First-principles data

amorphous InGaZnO$_4$ quenched at 270 K/ps, In atom (with a share of the trapped electrons; neighbours O at 2.04, 2.14, 2.32 and 2.46 Å; nearest metal In at 2.84 Å; 3.39 Å from the defect) at interstitial H (charge -1; as a hydroxyl; nearest metals Ga at 2.3 Å, Ga at 2.3 Å, Zn at 2.4 Å, Zn at 2.5 Å and In at 3.2 Å) by r²SCAN ΔSCF (remark: not checked against measurements; a learned potential made the glass; metals trap two of the electrons, and in HSE06 such forms are almost never as stable as charge +1; includes a lasting rearrangement of the glass; without the cell's charged background, about 0.2 eV higher per unit of positive charge) → indium 3d core-level binding energy minus its mean value in the film without defects -0.36 eV